At the transition-state theory on RPBE//r²SCAN+rVV10 level, the reaction O-AlEt2* + O3 → O-AlEt(OOOEt)* (oxidant's insertion; following O-H* + AlEt3 → O-AlEt2* + C2H6; the grafted Al is bonded to one O and one OH of the surface) on low-cristobalite SiO2(101) with 4.9 single silanol groups per square nanometre (surface supercell of 1.63 nm²) (remark: not checked against measurements; a barrierless path may exist; a lower path may exist; a spin crossing wasn't calculated; an electron probably moves on adsorption; its electronic state is in doubt; one determinant describes ozone poorly; the surface has already gained unpaired spins) shows a log10 of the rate constant of crossing the barrier in s⁻¹ (from the adsorbed state, 100 °C) of 10.6, a log10 of the rate constant of crossing the barrier in s⁻¹ (from the adsorbed state, 200 °C) of 11.0, a log10 of the rate constant of crossing the barrier in s⁻¹ (from the adsorbed state, 300 °C) of 11.2 and a log10 of the rate constant of crossing the barrier in s⁻¹ (from the adsorbed state, 400 °C) of 11.3.